Q: What does r²SCAN+rVV10 give for a freestanding Hf0.5Zr0.5O2 membrane with (101) faces and 8 cation layers, derived from the polar oIII polymorph (Pca2_1) (polar axis c, Hf and Zr in alternate planes, at -1.5% biaxial strain, with 1 × (OH⁻ added on the positive face and H⁺ added on the negative face) per 36 Å² cell) (remark: the same calculation in HSE06 missed its lab check; sensitive to the arrangement of H; the k-mesh can miss a band edge)?
A: The ionisation energy (from the bulk band edge, polarization's positive face) is 6.29 eV and the ionisation energy (from the bulk band edge, polarization's negative face) is 6.26 eV.

Task: estimate the one-shot HSE06 on r²SCAN+rVV10 orbitals and geometries result for a free-standing (001) film of 2 cation layers cut from monoclinic (P21/c) ZrO2 (with 2 × (O replaced by 2 F) on each face per 27 Å² cell) (remark: this method missed its lab check; the k-mesh can miss a band edge).
Answer: ionisation energy (from the bulk band edge, mean of both faces) 10.45 eV

Task: estimate the HSE06 on r²SCAN+rVV10 geometries result for a free-standing (100) film of 8 cation layers cut from tetragonal (P42/nmc) HfO2 (indexed on a 3.6 × 3.6 × 5.2 Å cell, at -1.5% biaxial strain, bare) (remark: not checked against measurements; the film left that phase as it relaxed, and what it became depends on the search; the k-mesh can miss a band edge).
Answer: ionisation energy (mean of both faces) 6.53 eV, electron affinity (mean of both faces) 1.33 eV and calculated band gap (counting any surface states) 5.2 eV

Task: estimate the one-shot HSE06 on r²SCAN+rVV10 orbitals and geometries result for the 8-cation-layer unsupported (100) slab of anatase TiO2 (space group I41/amd) (double-sided adsorption, 7 HF per side per (2×1) cell of 72 Å²) (remark: not checked against measurements; some molecules are loosely bound and turn easily; sensitive to the arrangement of H; the k-mesh can miss a band edge).
Answer: ionisation energy (mean of both faces) 9.17 eV

Task: estimate the one-shot HSE06 on r²SCAN+rVV10 orbitals and geometries result for an unsupported (11-20) nanosheet of 10 cation layers taken from the wurtzite polymorph of ZnO (P6_3mc) (with 1 adsorbed H2O per face in a 29 Å² surface unit cell) (remark: not checked against measurements; sensitive to the arrangement of H; the k-mesh can miss a band edge).
Answer: ionisation energy (mean of both faces) 7.43 eV, electron affinity (mean of both faces) 4.60 eV and calculated band gap (counting any surface states) 2.8 eV